| Compound | Symmetry | Theory | Remark | Formation energy [eV per atom] |
|---|---|---|---|---|
| TaZr2TiN2 | Amm2 | WC | - | -1.29 |
| Ag2CdSnSe2Te2 | C2 | r2SCAN | - | -0.33 |
| HfTiSe3Te | Cm | r2SCAN-L | doubtful: it includes the strain energy of another functional's geometry | -1.23 |
| Hf2InGe | P4/mmm | MS1 | - | -0.38 |
| Ba3OsSb2O6 | P-3m1 | r2SCAN | - | -1.78 |
| PtTeO | P4/mmm | PBEsol | - | -0.01 |
| Al3B5N5P3 | P3m1 | SCAN+rVV10 | - | -0.34 |
| MgIn2SiSn2 | Ibam | PET-OMat-S (machine-learned potential) | doubtful: it relaxed to a cell whose proportions differ from the given one's by over 8% | 0.10 |
| RuCo2IrRh2Al6 | Pmm2 | HSE06 | - | -0.97 |
| V3Ir2 | P4/mmm | r2SCAN | doubtful: it includes the strain energy of another functional's geometry | -0.46 |
| Cd8S6TeSe | Pm | WC | doubtful: it includes the strain energy of another functional's geometry | -0.60 |
| WRu3NiSi5 | P4mm | MACE-MPA-0 (machine-learned potential) | - | -0.42 |